Computed values

compound & case & method & remark & Hf 4f7/2 chemical shift referenced to the substrate's own Hf 4f7/2 line [eV] \\
\hline
bare m-HfO$_{2}$(001) surface & surface Hf atom (bonded to 5 O, and to 2 F of the adsorbate; 1.2 Å below the adsorbate-free surface's top heavy atom) beside reacted WF6 (split into F5OW (with O from the slab, on Hf) and F (on Hf)), coverage 0.95 per nm² & HSE06 ΔSCF on r2SCAN+rVV10 geometries & its lab check passed, but had no case like this; the surface is metastable, as it has a lower form; other products may be lower; less sure for a transition metal in a compound & 0.51 \\